Computed values

Rb2AsBr5 (#107) | DFT (LDA) | E_f -1.46 eV atom⁻¹
TaW3Mo4 (#47) | DFT (LDA) | E_f -0.08 eV atom⁻¹
chalcopyrite LiGaSe2 | SevenNet-l3i5+D3(BJ) (machine-learned potential) | E_f -0.91 eV atom⁻¹
Pb4HgS3Se2 (I4mm) | MACE-MPA-0 (machine-learned potential) | E_f -0.45 eV atom⁻¹
Sr2Zn2In2Al3Ga (#5) | rev-vdW-DF2 (remark: doubtful: it includes the strain energy of another functional's geometry) | E_f -0.31 eV atom⁻¹
SrAu4P2 (R-3m) | DFT-r2SCAN | E_f -0.31 eV atom⁻¹
HfRhP (#189) | DFT-PBEsol | E_f -1.25 eV atom⁻¹
Fr2CsK3I6 (#12) | DFT-PBEsol | E_f -1.63 eV atom⁻¹
stannite Ag2ZnSiS4 | vdW-DF2 | E_f -0.59 eV atom⁻¹
MgWF6 (Fm-3m) | DFT (LDA) | E_f -3.05 eV atom⁻¹
WV4C5 (#187) | AM05 (remark: doubtful: it includes the strain energy of another functional's geometry) | E_f -0.17 eV atom⁻¹
ordered CdS0.4Te0.6 (#119) | DFT-HSE06 (remark: doubtful: it includes the strain energy of another functional's geometry) | E_f -0.65 eV atom⁻¹
Sr2SbCl (#166) | RPA@r²SCAN | E_f -1.76 eV atom⁻¹
TiPdNiIn (#216) | RPA@r²SCAN | E_f -0.47 eV atom⁻¹
V2CSn MAX phase | DFT (LDA) (remark: doubtful: it includes the strain energy of another functional's geometry) | E_f -0.42 eV atom⁻¹
SrGa2Se2Te2 (#66) | r²SCAN+SOC | E_f -1.04 eV atom⁻¹